ZrMo3CN3 [P3m1] by DFT-PBEsol => energy of formation -0.70 eV per atom
Pt4AgTi5 [Pmmm] by MACE-MPA-0 (machine-learned potential) => energy of formation -0.71 eV per atom
ZrNi2As2 [I4/mmm] by DFT-PBEsol => energy of formation -0.59 eV per atom
AgBiOSe [P4/nmm] by DFT-PBEsol => energy of formation -0.67 eV per atom
Ca3GaO [Pm-3m] by TM => energy of formation -1.41 eV per atom
W2CrSi2C5 [P3m1] by SevenNet-l3i5 (machine-learned potential) => energy of formation 0.26 eV per atom
LaNi4Si [Cmmm] by PET-OMat-S (machine-learned potential) => energy of formation -0.55 eV per atom
NbPd4 [I4/m] by DFT-PBEsol => energy of formation -0.38 eV per atom